Relaxed structures from a DFT study of perovskite BaZrO3 with 1 In for Zr and 1 Ta for Zr in 8 formula units; lowest arrangement found, stress-free

They can include metastable forms, forms that only their symmetry keeps from distorting, and reference structures, such as a clean host or a free molecule. Many lattices were held, and may come from another functional. Learned potentials proposed many of the starting structures, and made any amorphous part.

A crystal, started in the perovskite structure (Ba8InTaZr6O24), loosely relaxed in PBEsol with the lattice free:
{"group": "P4/mmm", "cell": {"a": 8.333, "c": 8.362}, "sites": [["Ba", "8r", 0.2486, 0.2486, 0.2452], ["In", "1a", 0, 0, 0], ["O", "2g", 0, 0, 0.2655], ["O", "2h", 0.5, 0.5, 0.2503], ["O", "4i", 0, 0.5, 0.2521], ["O", "4l", 0, 0.2543, 0], ["O", "4m", 0, 0.2424, 0.5], ["O", "4n", 0.2505, 0.5, 0], ["O", "4o", 0.2488, 0.5, 0.5], ["Ta", "1b", 0, 0, 0.5], ["Zr", "1c", 0.5, 0.5, 0], ["Zr", "1d", 0.5, 0.5, 0.5], ["Zr", "2e", 0, 0.5, 0.5], ["Zr", "2f", 0, 0.5, 0]]}

A crystal, started in the perovskite structure (Ba8InTaZr6O24), loosely relaxed in PBEsol with the lattice free:
{"group": "P4/m", "cell": {"a": 8.329, "c": 8.355}, "sites": [["Ba", "8l", 0.2545, 0.2552, 0.2479], ["In", "1c", 0.5, 0.5, 0], ["O", "2g", 0, 0, 0.2409], ["O", "2h", 0.5, 0.5, 0.2556], ["O", "4i", 0, 0.5, 0.2498], ["O", "4j", 0.0141, 0.7598, 0], ["O", "4j", 0.2429, 0.4844, 0], ["O", "4k", 0.0247, 0.2486, 0.5], ["O", "4k", 0.2488, 0.5241, 0.5], ["Ta", "1a", 0, 0, 0], ["Zr", "1b", 0, 0, 0.5], ["Zr", "1d", 0.5, 0.5, 0.5], ["Zr", "2e", 0, 0.5, 0], ["Zr", "2f", 0, 0.5, 0.5]]}

A crystal, started in the perovskite structure (Ba8InTaZr6O24), relaxed in PBEsol with the lattice free:
{"group": "P-1", "cell": {"a": 8.32, "b": 8.345, "c": 8.348, "alpha": 90.02, "beta": 90.02, "gamma": 90.05}, "sites": [["Ba", "2i", 0.248, 0.2522, 0.745], ["Ba", "2i", 0.2484, 0.7487, 0.2545], ["Ba", "2i", 0.2486, 0.2521, 0.2541], ["Ba", "2i", 0.2488, 0.7481, 0.7452], ["In", "1g", 0, 0.5, 0.5], ["O", "2i", 0.0013, 0.2576, 0.9957], ["O", "2i", 0.0026, 0.7546, 0.4952], ["O", "2i", 0.015, 0.4956, 0.2344], ["O", "2i", 0.0226, 0.9957, 0.7522], ["O", "2i", 0.2423, 0.5013, 0.9855], ["O", "2i", 0.2488, 0.9984, 0.0234], ["O", "2i", 0.2506, 0.0024, 0.4771], ["O", "2i", 0.2544, 0.4973, 0.5156], ["O", "2i", 0.4769, 0.0083, 0.7504], ["O", "2i", 0.4848, 0.5082, 0.2479], ["O", "2i", 0.4973, 0.7506, 0.5084], ["O", "2i", 0.4986, 0.2511, 0.0087], ["Ta", "1c", 0, 0.5, 0], ["Zr", "1a", 0, 0, 0], ["Zr", "1b", 0, 0, 0.5], ["Zr", "1d", 0.5, 0, 0], ["Zr", "1e", 0.5, 0.5, 0], ["Zr", "1f", 0.5, 0, 0.5], ["Zr", "1h", 0.5, 0.5, 0.5]]}

A crystal, started in the perovskite structure (Ba8InTaZr6O24), relaxed in r2SCAN+rVV10 with the lattice free:
{"group": "P-1", "cell": {"a": 8.356, "b": 8.356, "c": 8.384, "alpha": 90.0, "beta": 90.0, "gamma": 90.0}, "sites": [["Ba", "2i", 0.2483, 0.7516, 0.2454], ["Ba", "2i", 0.2483, 0.2483, 0.2454], ["Ba", "2i", 0.2483, 0.2483, 0.7547], ["Ba", "2i", 0.2484, 0.7517, 0.7547], ["In", "1a", 0, 0, 0], ["O", "2i", 0, 0.2418, 0.5007], ["O", "2i", 0, 0.7461, 0.0008], ["O", "2i", 0.0021, 0.0007, 0.2658], ["O", "2i", 0.004, 0.5007, 0.7478], ["O", "2i", 0.2418, 0, 0.502], ["O", "2i", 0.2487, 0.5, 0.4958], ["O", "2i", 0.2505, 0.5, 0.0041], ["O", "2i", 0.2539, 0.0001, 0.9978], ["O", "2i", 0.4958, 0.4985, 0.7496], ["O", "2i", 0.4979, 0.9986, 0.2521], ["O", "2i", 0.5, 0.7495, 0.9986], ["O", "2i", 0.5, 0.2487, 0.4985], ["Ta", "1b", 0, 0, 0.5], ["Zr", "1c", 0, 0.5, 0], ["Zr", "1d", 0.5, 0, 0], ["Zr", "1e", 0.5, 0.5, 0], ["Zr", "1f", 0.5, 0, 0.5], ["Zr", "1g", 0, 0.5, 0.5], ["Zr", "1h", 0.5, 0.5, 0.5]]}

A crystal, started in the perovskite structure (Ba8InTaZr6O24), relaxed in LDA with the lattice free:
{"group": "P-1", "cell": {"a": 8.248, "b": 8.276, "c": 8.291, "alpha": 89.99, "beta": 89.97, "gamma": 89.99}, "sites": [["Ba", "2i", 0.2513, 0.7451, 0.7479], ["Ba", "2i", 0.2515, 0.2544, 0.2522], ["Ba", "2i", 0.2516, 0.2544, 0.748], ["Ba", "2i", 0.2517, 0.745, 0.2525], ["In", "1h", 0.5, 0.5, 0.5], ["O", "2i", 0.0004, 0.9969, 0.749], ["O", "2i", 0.0006, 0.497, 0.2494], ["O", "2i", 0.0187, 0.2481, 0.503], ["O", "2i", 0.0289, 0.7503, 0.0029], ["O", "2i", 0.2461, 0.5191, 0.5006], ["O", "2i", 0.2494, 0.4717, 0.9994], ["O", "2i", 0.2512, 0.029, 0.0003], ["O", "2i", 0.2575, 0.9824, 0.4997], ["O", "2i", 0.472, 0.7521, 0.9986], ["O", "2i", 0.4818, 0.235, 0.4986], ["O", "2i", 0.4993, 0.5015, 0.2457], ["O", "2i", 0.4997, 0.0014, 0.7426], ["Ta", "1f", 0.5, 0, 0.5], ["Zr", "1a", 0, 0, 0], ["Zr", "1b", 0, 0, 0.5], ["Zr", "1c", 0, 0.5, 0], ["Zr", "1d", 0.5, 0, 0], ["Zr", "1e", 0.5, 0.5, 0], ["Zr", "1g", 0, 0.5, 0.5]]}
